DFT results

At the DFT-r2SCAN level, an O atom (bonded to 2 Ga and 1 Zn at 1.83 to 1.99 Å) in InGaZnO4 in a low-density amorphous state at 5.53 g/cm³ (defect-free, melt-quenched sample 4) (remark: such values missed their lab check; a learned potential made the glass) shows a quadrupole coupling C_Q of ¹⁷O of 5.70 MHz and a field-gradient asymmetry η of 0.47. According to DFT-r2SCAN, an O atom (bonded to 3 In; 2.62 Å from the defect) at interstitial H (charge -1; as H on metal; nearest metals In at 2.0 Å, Ga at 2.1 Å, In at 2.2 Å, Ga at 2.6 Å and Ga at 3.0 Å) in amorphous In-Ga-Zn oxide (In:Ga:Zn = 2:2:1) (remark: such values missed their lab check; a learned potential made the glass; usually not the lowest form at this charge) has a quadrupole coupling C_Q of ¹⁷O of 5.00 MHz and a field-gradient asymmetry η of 0.42. At the r²SCAN with semicore states level, an O atom (bonded to 1 In, 1 Ga and 1 Zn at 1.89 to 2.07 Å) in amorphous indium gallium zinc oxide with an atomic ratio of In:Ga:Zn = 3:1:2 (defect-free, melt-quenched sample 2) (remark: such values missed their lab check; a learned potential made the glass) shows a quadrupole coupling C_Q of ¹⁷O of 4.42 MHz. At the LAK on r²SCAN geometries level, an O atom (bonded to 1 In, 1 Ga and 2 Zn; 3.59 Å from the defect) at an O vacancy holding one H (charge -1; as H on metal; the missing O was bonded to 1 In and 2 Ga; nearest metals Ga at 1.4 Å, In at 1.9 Å, Ga at 2.1 Å, In at 3.4 Å and Ga at 3.5 Å) in amorphous indium gallium zinc oxide with an atomic ratio of In:Ga:Zn = 1:4:1 (remark: such values missed their lab check; a learned potential made the glass; metals trap two of the electrons, and in HSE06 such forms are almost never as stable as charge +1) shows a quadrupole coupling C_Q of ¹⁷O of -3.26 MHz. At the DFT-r2SCAN level, an O atom (bonded to 2 Ga and 1 Zn; 2.82 Å from the defect) at interstitial H (charge -1; as a hydroxyl; nearest metals Ga at 2.4 Å, Ga at 2.4 Å, Ga at 2.5 Å, Ga at 2.5 Å and Ga at 2.6 Å) in amorphous Ga-Zn oxide (Ga:Zn = 2:1) (remark: such values missed their lab check; a learned potential made the glass; metals trap two of the electrons, and in HSE06 such forms are almost never as stable as charge +1) shows a quadrupole coupling C_Q of ¹⁷O of 5.10 MHz and a field-gradient asymmetry η of 0.61. According to HSE06 on r²SCAN geometries, an O atom (bonded to 1 In and 2 Ga at 1.85 to 2.23 Å) (the lower in coupling of 2 such) in amorphous indium gallium zinc oxide with an atomic ratio of In:Ga:Zn = 1:2:1 (defect-free, melt-quenched sample 1) (remark: such values missed their lab check; a learned potential made the glass) has a quadrupole coupling C_Q of ¹⁷O of 4.67 MHz. According to LAK on r²SCAN geometries, an O atom (bonded to 1 Ga and 2 Zn; 3.77 Å from the defect) at an O vacancy (charge 0; the missing O was bonded to 1 Ga and 3 Zn; nearest metals Ga at 1.6 Å, Zn at 1.8 Å, Zn at 2.5 Å, Zn at 2.7 Å and Ga at 3.6 Å) in Ga-Zn-O in the amorphous phase (Ga:Zn at. ratio 1:1) (remark: such values missed their lab check; a learned potential made the glass) has a quadrupole coupling C_Q of ¹⁷O of 4.77 MHz. At the DFT-r2SCAN level, an O atom (bonded to 3 In and 1 Zn at 2.04 to 2.24 Å) in In-Zn-O in the amorphous phase (In:Zn at. ratio 5:1) (defect-free, melt-quenched sample 1) (remark: such values missed their lab check; a learned potential made the glass) shows a quadrupole coupling C_Q of ¹⁷O of -2.74 MHz and a field-gradient asymmetry η of 0.87. At the DFT-r2SCAN level, an O atom (bonded to 3 In and 1 Zn; 3.06 Å from the defect) at interstitial H (charge -1; as a hydroxyl; nearest metals Zn at 2.6 Å, Ga at 2.6 Å, In at 2.8 Å, Ga at 2.9 Å and Zn at 3.3 Å) in amorphous In-Ga-Zn oxide (In:Ga:Zn = 3:2:1) (remark: such values missed their lab check; a learned potential made the glass; metals trap two of the electrons, and in HSE06 such forms are almost never as stable as charge +1; includes a lasting rearrangement of the glass) shows a quadrupole coupling C_Q of ¹⁷O of 1.67 MHz and a field-gradient asymmetry η of 0.82. At the HSE06 on r²SCAN geometries level, an O atom (bonded to 2 In and 1 Ga; 3.97 Å from the defect) at interstitial H (charge -1; as H on metal; nearest metals In at 1.8 Å, In at 2.1 Å, In at 3.1 Å, In at 3.5 Å and In at 3.7 Å) in In-Ga-O in the amorphous phase (In:Ga at. ratio 3:1) (remark: such values missed their lab check; a learned potential made the glass; usually not the lowest form at this charge) shows a quadrupole coupling C_Q of ¹⁷O of 6.33 MHz. According to HSE06 on r²SCAN geometries, an O atom (bonded to 2 Ga and 1 Zn at 1.87 to 2.20 Å) in amorphous indium gallium zinc oxide with an atomic ratio of In:Ga:Zn = 1:3:2 (defect-free, melt-quenched sample 1) (remark: such values missed their lab check; a learned potential made the glass) has a quadrupole coupling C_Q of ¹⁷O of 5.88 MHz. At the LAK on r²SCAN geometries level, an O atom (bonded to 1 In, 1 Ga and 1 Zn; 3.85 Å from the defect) at an O vacancy holding two H (charge 0; as two H on metals; the missing O was bonded to 2 In and 1 Ga; nearest metals Ga at 1.8 Å, In at 2.1 Å, Zn at 3.0 Å, In at 3.2 Å and Zn at 3.4 Å) in amorphous indium gallium zinc oxide with an atomic ratio of In:Ga:Zn = 5:1:6 (remark: such values missed their lab check; a learned potential made the glass; includes a lasting rearrangement of the glass) shows a quadrupole coupling C_Q of ¹⁷O of -4.54 MHz. According to LAK on r²SCAN geometries, an O atom (neighbours Ga at 1.82 Å (which has 4 O), Zn at 1.94 Å (4 O), Zn at 2.02 Å (4 O); 2.57 Å from the defect) at interstitial H (charge -1; as H on metal; nearest metals Zn at 1.6 Å, Zn at 1.8 Å, In at 2.9 Å, Zn at 3.0 Å and In at 3.3 Å) in amorphous indium gallium zinc oxide with an atomic ratio of In:Ga:Zn = 1:1:4 (remark: such values missed their lab check; a learned potential made the glass; usually not the lowest form at this charge) has a quadrupole coupling C_Q of ¹⁷O of 4.51 MHz and a field-gradient asymmetry η of 0.64. At the HSE06 on r²SCAN geometries level, an O atom (neighbours Ga at 1.86 Å (which has 4 O), Ga at 1.88 Å (4 O), Ga at 1.96 Å (3 O); 2.9 Å from the defect) at an O vacancy (charge 0; the missing O was bonded to 3 Ga; nearest metals Ga at 1.4 Å, Ga at 1.5 Å, Ga at 2.3 Å, Ga at 2.7 Å and Ga at 3.4 Å) in In-Ga-O in the amorphous phase (In:Ga at. ratio 1:5) (remark: such values missed their lab check; a learned potential made the glass; includes a lasting rearrangement of the glass) shows a quadrupole coupling C_Q of ¹⁷O of 6.73 MHz and a field-gradient asymmetry η of 0.26. According to LAK on r²SCAN geometries, an O atom (bonded to 1 In, 1 Ga and 1 Zn at 1.86 to 2.16 Å) in amorphous In-Ga-Zn oxide (In:Ga:Zn = 4:2:3) (defect-free, quenched sample 3) (remark: such values missed their lab check; a learned potential made the glass) has a quadrupole coupling C_Q of ¹⁷O of 4.31 MHz. At the LAK on r²SCAN geometries level, an O atom (bonded to 2 In and 2 Ga; 3.14 Å from the defect) at an O vacancy (charge 0; the missing O was bonded to 2 In and 1 Ga; nearest metals In at 1.5 Å, In at 1.8 Å, Ga at 1.9 Å, Ga at 3.5 Å and In at 3.6 Å) in amorphous In-Ga oxide (In:Ga = 2:1) (remark: such values missed their lab check; a learned potential made the glass; the sign means little, as η is near 1) shows a quadrupole coupling C_Q of ¹⁷O of 2.85 MHz. According to HSE06 on r²SCAN geometries, an O atom (bonded to 1 In and 2 Ga; 2.70 Å from the defect) at an O vacancy holding one H (charge -1; as H on metal; the missing O was bonded to 2 In and 1 Zn; nearest metals Ga at 1.1 Å, Zn at 1.8 Å, Zn at 2.0 Å, In at 3.3 Å and Zn at 3.4 Å) in amorphous In-Ga-Zn oxide (In:Ga:Zn = 3:1:1) (remark: such values missed their lab check; a learned potential made the glass; it may ionize in a larger cell; metals trap two of the electrons, and in HSE06 such forms are almost never as stable as charge +1) has a quadrupole coupling C_Q of ¹⁷O of 6.12 MHz. According to LAK on r²SCAN geometries, an O atom (neighbours Zn at 1.93 Å (which has 4 O), Zn at 1.99 Å (4 O), Zn at 2.06 Å (4 O), In at 2.15 Å (6 O); 2.69 Å from the defect) at interstitial H (charge -1; as H on metal; nearest metals Zn at 1.7 Å, Zn at 1.8 Å, In at 2.8 Å, Zn at 2.9 Å and Zn at 3.1 Å) in In-Zn-O in the amorphous phase (In:Zn at. ratio 1:1) (remark: such values missed their lab check; a learned potential made the glass; usually not the lowest form at this charge) has a quadrupole coupling C_Q of ¹⁷O of -2.70 MHz and a field-gradient asymmetry η of 0.52. At the LAK on r²SCAN geometries level, an O atom (bonded to 4 Zn at 1.88 to 2.14 Å) in Ga-Zn-O in the amorphous phase (Ga:Zn at. ratio 1:5) (defect-free, melt-quenched sample 1) (remark: such values missed their lab check; a learned potential made the glass) shows a quadrupole coupling C_Q of ¹⁷O of 2.21 MHz. According to LAK on r²SCAN geometries, an O atom (bonded to 3 In; 3.67 Å from the defect) at interstitial H (charge +1; as a hydroxyl; nearest metals Zn at 2.2 Å, In at 2.6 Å, In at 2.7 Å, In at 2.8 Å and In at 2.9 Å) in amorphous indium gallium zinc oxide with an atomic ratio of In:Ga:Zn = 10:1:1 (remark: such values missed their lab check; a learned potential made the glass) has a quadrupole coupling C_Q of ¹⁷O of -3.06 MHz. At the HSE06 on r²SCAN geometries level, an O atom (bonded to 1 In and 3 Zn; 3.09 Å from the defect) at interstitial H (charge -1; as H on metal; nearest metals Zn at 1.6 Å, Zn at 1.9 Å, In at 2.7 Å, Zn at 2.9 Å and Zn at 2.9 Å) in amorphous In-Zn oxide (In:Zn = 1:3) (remark: such values missed their lab check; a learned potential made the glass; usually not the lowest form at this charge; includes a lasting rearrangement of the glass) shows a quadrupole coupling C_Q of ¹⁷O of 1.06 MHz. According to DFT-r2SCAN, an O atom (bonded to 2 In and 2 Ga at 1.87 to 2.41 Å) in In-Ga-O in the amorphous phase (In:Ga at. ratio 1:2) (defect-free, melt-quenched sample 2) (remark: such values missed their lab check; a learned potential made the glass) has a quadrupole coupling C_Q of ¹⁷O of -2.40 MHz and a field-gradient asymmetry η of 0.79. At the DFT-r2SCAN level, an O atom (bonded to 3 In and 1 Zn; 3.76 Å from the defect) at interstitial H (charge +1; as a hydroxyl; nearest metals In at 2.6 Å, In at 2.7 Å, Zn at 2.7 Å, Zn at 2.8 Å and Zn at 3.0 Å) in amorphous indium gallium zinc oxide with an atomic ratio of In:Ga:Zn = 2:1:2 (remark: such values missed their lab check; a learned potential made the glass) shows a quadrupole coupling C_Q of ¹⁷O of -1.52 MHz and a field-gradient asymmetry η of 0.63. According to LAK on r²SCAN geometries, an O atom (bonded to 3 In; 3.54 Å from the defect) at an O vacancy holding one H (charge -1; as H on metal; the missing O was bonded to 3 In and 1 Zn; nearest metals Zn at 1.9 Å, In at 2.2 Å, In at 2.6 Å, In at 3.1 Å and Zn at 3.7 Å) in amorphous indium gallium zinc oxide with an atomic ratio of In:Ga:Zn = 1:1:2 (remark: such values missed their lab check; a learned potential made the glass; metals trap two of the electrons, and in HSE06 such forms are almost never as stable as charge +1; includes a lasting rearrangement of the glass) has a quadrupole coupling C_Q of ¹⁷O of 3.32 MHz.